Calculated properties

Within HSE06 hybrid DFT, the (001) surface plane of orthorhombic AuCdRbS2 [Pcca, No. 54] (13.9 Å film) is found to have an IP of 3.90 eV.
A 2D sheet of monoclinic Pt3S4Se4Sn [Cm, No. 8] (2 layers) was studied in HSE06+D3(BJ), where its calculated Eg^dir equals 1.543 eV.
The Ga_In defect in monoclinic In2Ti5 [C2/m, No. 12] (1 in 8) was studied in MACE-MPA-0 (machine-learned potential), where its substitution energy equals -0.59 eV.
Ag7Al [I4/mmm] was studied in PET-OMat-S (machine-learned potential) (remark: without LO-TO splitting), where its highest Γ-point phonon frequency equals 183 cm⁻¹.